DFT results

compound; symmetry; case; theory; result
Sc2AlN3; Immm; -; DFT (PBEsol); cell volume per atom 10 A^3/atom
Ti₄S₄TeSe₃; -; sheet; DFT (r2SCAN); calculated occupied-unoccupied gap 0.000 eV
CaMg2; -; (10-10) film, about 11 Å thick, with Ba for the outermost Ca; DFT (PBE); near-Fermi-level density of states (DOS, window half-width ≈ 0.2 eV) 0.902 states/eV per atom
ZrMoN₂; P6̄, No. 174; neutral missing Mo atom (site 2 of 3), 36-site supercell; DFT (PBE); "average outward displacement of the defect's nearest neighbors 0.077 Å; maximum host-atom displacement Δr_max 0.144 Å"